Simulation summary

crystal, case, method, remark, result
Ge DB with Ge_2O backbonding near the Al2O3/Ge(001) interface, "0.3 Å into the Ge from interface 2, the lower (001) face of Ge against Al2O3, total charge 0, reaction: Ge-H + H2O → Ge-OH + H2", r²SCAN, one path at one site in one model; not checked against measurements, "barrier for the forward reaction 1.67 eV; activation energy for the reverse reaction, E_a,r 0.75 eV; total-energy change from initial to final state 0.92 eV"
"near-interface V_O, monoclinic HfO2(001) on amorphous SiO2", "0.5 Å into the monoclinic HfO2 from interface 2, total charge +2, reaction: H in the O vacancy + H on a nearby anion → the vacancy + H2", HSE06, "one path at one site in one model; an end point may not be fully relaxed; more than one step, with one saddle converged; the path dips below its start; not checked against measurements", barrier for the forward reaction 0.36 eV
an O vacancy near the interface of amorphous ZrO2 on amorphous Al2O3, "0.6 Å into the amorphous ZrO2 from interface 1, total charge 0, reaction: the O vacancy + H2 → 2 H on its cations", r²SCAN+rVV10, "one path at one site in one model; the H2 is bound to the site; an end point may not be fully relaxed; the start is hardly a minimum; the climb out of an intermediate well exceeds this barrier; more than one step, with one saddle converged; not checked against measurements", barrier for the forward reaction 0.01 eV
Si dangling bond back-bonded to three C atoms near the Al2O3/4H-SiC(0001) interface, "0.8 Å into the 4H-SiC from interface 1, the Si face, (0001), of 4H-SiC against Al2O3, total charge 0, reaction: Si• + HCl → Si-Cl + H", HISS, "one path at one site in one model; the start was held apart, and is no minimum; a doubtful saddle; no saddle lies above both ends; not checked against measurements", barrier for the forward reaction 0.00 eV
intact Si-O bond near the interface of HfO2/SiO2 on Si-strained Si0.75Ge0.25(001), "1.7 Å into the amorphous SiO2 from interface 1, the upper (001) face of Si0.75Ge0.25 against SiO2, total charge 0, reaction: among the atoms of Si-O + H2O, a step that breaks Hf-O and O-H and forms O-H and Si-O", HISS, one path at one site in one model; a more direct path may be much lower; an end point may not be fully relaxed; not checked against measurements, "barrier for the forward reaction 3.18 eV; activation energy for the reverse reaction, E_a,r 0.65 eV"
a Si dangling bond (backed by two Si and one O) near the interface of SiO2 on Si(001), "1.2 Å into the Si from interface 1, total charge 0, reaction: Si-H + HCl → Si-Cl + H2", r²SCAN+rVV10, one path at one site in one model; the reactants have a lower arrangement; not checked against measurements, barrier for the forward reaction 0.87 eV; total-energy change from initial to final state -1.38 eV
C dangling-bond defect with three C back-bonds near the SiO2/diamond(111) interface, "0.7 Å into the diamond from interface 1, total charge 0, reaction: C• + H2O → C-OH + H", RPBE, one path at one site in one model; an end point may not be fully relaxed; not checked against measurements, "barrier for the forward reaction 3.39 eV; activation energy for the reverse reaction, E_a,r 0.58 eV; total-energy change from initial to final state 2.81 eV"
"dangling bond on an As atom bonded to two Ga and one Al, close to the interface of As-terminated GaAs(001) with Al2O3", "1.0 Å into the GaAs from interface 2, the lower As-terminated (001) face of GaAs against Al2O3, total charge 0, reaction: As• + NH3 → As-NH2 + H", HISS, "one path at one site in one model; the released atom ends up bonded, not free; not checked against measurements", "barrier for the forward reaction 1.43 eV; activation energy for the reverse reaction, E_a,r 1.59 eV; total-energy change from initial to final state -0.16 eV"
oxygen vacancy near the interface between nitrided SiO2 and the polar faces of 4H-SiC, "2.1 Å into the amorphous SiO2 from interface 1, the Si face, (0001), of 4H-SiC against nitrided SiO2, total charge 0, reaction: Si-Si + H2O → Si-OH + H-Si", HSE06, one path at one site in one model; not checked against measurements, "barrier for the forward reaction 0.75 eV; activation energy for the reverse reaction, E_a,r 2.59 eV; total-energy change from initial to final state -1.84 eV"
Ga dangling bond back-bonded to three N atoms near the interface of SiO2 on the polar faces of Al0.25Ga0.75N, "0.6 Å into the Al0.25Ga0.75N from interface 1, the metal face, (0001), of Al0.25Ga0.75N against SiO2, total charge 0, reaction: among the atoms of Ga• + NH3, a step that breaks N-H and forms Ga-H", LC-ωPBE, one path at one site in one model; a more direct path may be much lower; not checked against measurements, "barrier for the forward reaction 1.47 eV; activation energy for the reverse reaction, E_a,r 0.09 eV"
Ga dangling bond backed by two As atoms and one O atom near the Al2O3 interface with the cation-terminated (001) face of In0.5Ga0.5As, "0.5 Å into the In0.5Ga0.5As from interface 1, the upper cation-terminated (001) face of In0.5Ga0.5As against Al2O3, total charge 0, reaction: Ga-H → H in one of that atom's back bonds", RPBE, one path at one site in one model; the bonds that change differ from those named; not checked against measurements, "barrier for the forward reaction 1.29 eV; activation energy for the reverse reaction, E_a,r 0.05 eV; total-energy change from initial to final state 1.24 eV"
V_O near the SiO2/GaN(1-100) interface, "0.7 Å into the amorphous SiO2 from interface 1, total charge 0, reaction: the O vacancy + H2 → 2 H on its cations", HISS, one path at one site in one model; an end point may not be fully relaxed; the path dips below its start; not checked against measurements, barrier for the forward reaction 1.86 eV